Calculated properties

formula; space group; system; functional; result
cobalt disulphide(001) slab; No. 205; d_slab = 8.1 Å; GGA-PBEsol; "mean NN distance 2.176 Å; slab thickness d between the centres of the outermost atoms 6.663 Å; minimum distance between any two atoms 2.148 Å"
TiSnS2TeSe; -; 2D sheet; GGA-PBE; "mean NN distance 2.541 Å; distance between the outermost atomic planes 3.337 Å; lattice constant a 7.347 Å; b-axis lattice constant 7.476 Å; average distance between Se and its 3 nearest neighbours 2.694 Å; average distance between Te and its 3 nearest neighbours 2.956 Å"
In2AsSb(010) slab; No. 8; d_slab = 5.7 Å; GGA-PBEsol; "mean NN distance 2.848 Å; slab thickness d between the centres of the outermost atoms 3.738 Å; minimum distance between any two atoms 2.820 Å"
GaInAsSb(11-20) slab; No. 156; d_slab = 8.6 Å; GGA-PBEsol; "mean NN distance 2.537 Å; slab thickness d between the centres of the outermost atoms 7.036 Å; minimum distance between any two atoms 2.420 Å"